Calculated properties

## HfBi2Sb (Cmc21)
HSE06 results
mean density of states in a window of roughly ±0.2 eV centred on EF: 0.458 states/eV per atom

## Ba₂CuFe₂N₃ (C2/c, #15)
PBEsol results
enthalpy of formation: -0.5 eV per atom

## CoFeGa₂Mo₂Re₂ (P4̄m2, #115)
BEEF-vdW results
remark: doubtful: it includes the strain energy of another functional's geometry
enthalpy of formation: 0.1 eV per atom

## Si₂WZr₂ (P4/mbm, #127), +1.6% biaxial strain in the (001) plane
r²SCAN results
V/N: 17 Å³ per atom